Computed values

| Crystal | Space group | Case | Theory | Remark | Result |
|---|---|---|---|---|---|
| iron (Fe) | Im-3m, No. 229 | bound vacancy–boron pair, ferromagnetic, B next to 14 Fe, including the vacancy's formation, B taken from α-rhombohedral B | r²SCAN on rescaled RPBE geometries | not checked against measurements; this functional tends to overestimate metals' moments | heat of solution without zero-point correction 0.73 eV |
| niobium diboride (NbB2) | P6/mmm, No. 191 | osmium at the boron position | optB86b-vdW on r²SCAN geometries | not checked against measurements | solution energy of Os relative to bulk Os and bulk B 3.66 eV |
| interstitially incorporated Ga in amorphous TaC | - | relaxed from the largest voids, mean over sites | RPBE on r²SCAN geometries | not checked against measurements; a learned potential made the glass; the glass settled further at some sites; an estimate, as the glass settled further at some sites | incorporation energy with respect to bulk Ga 0.54 eV |
| niobium nitride (NbN) | P-6m2, No. 187 | tantalum at the niobium position | r2SCAN | not checked against measurements | solution energy of Ta relative to bulk Ta and bulk Nb -0.02 eV |
| Ni2Al3 | P-3m1, No. 164 | rhenium at the nickel position | RPBE on r²SCAN geometries | not checked against measurements | solution energy of Re relative to bulk Re and bulk Ni 2.17 eV |
| niobium disilicide (NbSi2) | P6_222, No. 180 | germanium at the niobium position, rich limits set by the pure elements or spontaneous vacancies, ignoring other compounds | optB86b-vdW on r²SCAN geometries | not checked against measurements | dissolution energy of Ge from bulk Ge (Nb-rich) 4.68 eV; dissolution energy of Ge from bulk Ge (Si-rich) 3.08 eV |
| amorphous SiBCN with 8 at.% H (Si28B24N54C8H10 model) | - | one Xe atom, at one cell's lowest site, centred 2.68 Å from the nearest atom of the undisturbed glass, closest contact Xe to H 2.74 Å | PBE0-D3(BJ) on r²SCAN+rVV10 geometries | not checked against measurements; the glass is a bond-switching model; bonds of the glass change; counted from a lower form of the glass | incorporation energy E_inc (free-gas reference, negative means bound) 0.08 eV |
| interstitial Ni atom in fluorinated silicate glass (SiOF) containing 7% F | - | charge 0, mean over cells' lowest sites | r²SCAN+rVV10 on r²SCAN geometries | not checked against measurements; the glass is a bond-switching model | incorporation energy with respect to bulk Ni 3.44 eV; incorporation energy relative to an isolated Ni atom -1.41 eV |
| tungsten carbide (WC) | P-6m2, No. 187 | indium at the carbon position | optB86b-vdW on r²SCAN geometries | not checked against measurements | solution energy of In relative to bulk In and diamond 10.71 eV |
| ZrSi2 | Cmcm | C trapped at a vacancy of Zr, C next to 3 Si and 1 Zr, including the vacancy's formation, C taken from diamond, removed Zr referred to the pure element | r²SCAN+rVV10 on rescaled r²SCAN geometries | not checked against measurements | heat of solution without zero-point correction 5.21 eV |
| Ti2N | P42/mnm | Ir on Ti's site | optB86b-vdW on r²SCAN geometries | not checked against measurements | solution energy of Ir relative to bulk Ir and bulk Ti 2.26 eV |
| Ni2Si | Pnma | Be on Ni's site, the lowest of the inequivalent sites | PBEsol on r²SCAN geometries | not checked against measurements | solution energy of Be relative to bulk Be and bulk Ni 0.78 eV |